{"compound": "Sr2NiO3I", "space_group": "#129", "method": "r²SCAN", "volumetric mass density [g/cm^3]": 5.319, "⟨dNN⟩ [Å]": 2.285, "length of lattice vector a [Å]": 3.868, "cell length c [Å]": 17.06, "average of the 18 shortest interatomic distances from the I site [Å]": 3.991}
{"compound": "SrO2", "space_group": "#15", "system": "+0.75% [010]/[001] shear strain", "method": "r²SCAN", "calculated energy gap [eV]": 3.46}
{"compound": "CuCd2GaTe4", "space_group": "#121", "method": "LDA", "V/N [Å³/atom]": 29.5}
{"compound": "Ti5Ni6Al", "space_group": "#71", "method": "HSE12", "V/N [Å³/atom]": 13.0}
{"compound": "V2Ni12Si7", "space_group": "#147", "method": "MACE-MPA-0 (machine-learned potential)", "elastic stiffness c44 [GPa]": 113.8, "Hill-averaged Poisson ratio": 0.375, "longitudinal wave speed cL in a polycrystal [km s⁻¹]": 5.673, "polycrystalline transverse sound velocity [km s⁻¹]": 2.540, "Debye temperature derived from elastic moduli [K]": 375.0}
{"compound": "kyanite (Al2SiO5)", "space_group": "P-1", "system": "-2.4% biaxial strain in the (100) plane", "method": "rigid-ion Morse (force field)", "E(ε) − E(0) [meV per atom]": 13.96, "half-trace of the in-plane stress tensor (compression negative) [GPa]": -10.54}
{"compound": "Sc5Co4Si", "space_group": "#123", "method": "mBEEF", "remark": "doubtful", "spin polarization near the Fermi level [%]": 24.78}
{"compound": "Co2NiAl5", "space_group": "I4mm", "system": "-1.2% uniaxial strain along [100]", "method": "r²SCAN", "V/N [Å³/atom]": 12.3}
{"compound": "UIrSn2", "space_group": "#71", "method": "PET-OMat-S (machine-learned potential)", "remark": "without LO-TO splitting", "highest optical phonon frequency at Γ [cm⁻¹]": 226}
{"compound": "C11b Cr2Al", "space_group": "I4/mmm", "system": "-1% uniaxial strain along [100]", "method": "r²SCAN+rVV10", "V/N [Å³/atom]": 12.2}
{"compound": "Hf2TiNi4Ge4", "space_group": "Immm", "system": "+1.6% uniaxial strain along [010]", "method": "HSE06", "electronic density of states near the Fermi level (within about 0.4 eV) [states/eV per atom]": 0.268, "E(ε) − E(0) [meV per atom]": 2.252, "uniaxial stress (+ tensile, − compressive) [GPa]": 3.227}
{"compound": "GeI3", "space_group": "R-3", "system": "at 8 GPa", "method": "HSE06+D3", "length of lattice vector a [Å]": 6.571, "cell length c [Å]": 19.52, "volumetric mass density [g/cm^3]": 6.188, "⟨dNN⟩ [Å]": 2.439, "minimum first-shell distance around I [Å]": 2.469, "longest I bond length in the first coordination shell [Å]": 2.469}
{"compound": "Rh21CoPt2", "space_group": "#71", "method": "SevenNet-l3i5 (machine-learned potential)", "V/N [Å³/atom]": 14.2}
{"compound": "C3H10Cl2N2O4", "space_group": "#2", "method": "TASK", "hole effective mass (harmonic mean over directions) [mₑ]": 4.076}
{"compound": "Ga2ScAlO6", "space_group": "C2/m", "method": "HSE06", "calculated energy gap [eV]": 3.61}
{"compound": "CaSn2S3", "space_group": "#164", "method": "GGA-PBEsol", "calculated energy gap [eV]": 0.30}